DFT results

DFT (r2SCAN) gives Mn3MoW2B4 in Amm2 a max. atomic-sphere spin moment ms of 2.44 Bohr magnetons.
DFT (r2SCAN) predicts that Rh2HfY2 in P4/mbm has a plasma frequency ωp of 3.15 eV, an rms band velocity at the Fermi level of 3.24 ×10⁵ m/s, a product of resistivity and mean free path of 17.8 ×10⁻¹⁶ Ω m², a lowest free-carrier plasma energy of 2.75 eV, a maximum Drude plasma frequency of 3.82 eV and a ρ0λ along the best axis of 11.0 ×10⁻¹⁶ Ω m².
DFT (r2SCAN) gives TaGaAl in Cmcm an electronic DOS at the Fermi energy of 0.28 per eV per atom.
DFT (r2SCAN) predicts that MnZrAs2 in P4/nmm has a closest Mn–As contact distance of 2.57 Å, a NN As–As separation of 2.69 Å and a closest Zr–As contact distance of 2.85 Å.
DFT (r2SCAN) gives Sn5Al2Ca4 in P2/m a N(EF) including spin-orbit coupling of 0.28 per eV per atom.
r2SCAN+U predicts that Ta2WO6 in P42/mnm has an EFG Vzz (Ta) of 6.41 ×10²¹ V/m², an EFG asymmetry parameter η at the Ta site of 0.37, a Ta quadrupolar coupling constant CQ (absolute value) of 491 MHz, a Ta NQR frequency ν_NQR (highest line) of 104 MHz, an EFG Vzz (W) of 16.0 ×10²¹ V/m² and an EFG asymmetry parameter η at the W site of 0.14.
DFT (r2SCAN) predicts that Zr2ON2 in P1 has a K/μ of 2.14, a longitudinal wave speed cL of 7.72 km s⁻¹, a shear-wave speed cs of 4.14 km s⁻¹, a mean sound speed of 4.63 km s⁻¹, a ΘD of 585 K and a theoretical minimum κL of 1.6 W m-1 K-1.
DFT (r2SCAN) predicts that Sc9C2Bi3 in P-3m1 has a stiffness coefficient c11 of 155 GPa, a stiffness coefficient c12 of 52.3 GPa, a stiffness coefficient c13 of 45.0 GPa, a stiffness coefficient c33 of 159 GPa, a stiffness coefficient c44 of 38.5 GPa and a stiffness coefficient c14 of -11.8 GPa.
DFT (r2SCAN) predicts that Y6MnGe2S14 in P3 has a stiffness coefficient c15 of 1.3 GPa.
DFT (r2SCAN) gives Pt6IrFe in I4/mmm a magnitude of the Fe spin magnetic moment with spin-orbit coupling of 3.51 Bohr magnetons.
DFT (r2SCAN) predicts that Zn3La7 in C2/m has a shear modulus G of 15.6 GPa, a Young's modulus (Y) of 40.7 GPa, a Poisson coefficient of 0.31, a ρ_calc of 6.39 g/cc, a bulk modulus −V(∂P/∂V) of 34.9 GPa and a universal anisotropy factor AU of 0.32.
DFT (r2SCAN) predicts that Sr2NiRh3Sb4 in P-4m2 has a Ni quadrupolar coupling constant CQ (absolute value) of 1.33 MHz and a Ni NQR frequency ν_NQR (highest line) of 0.665 MHz.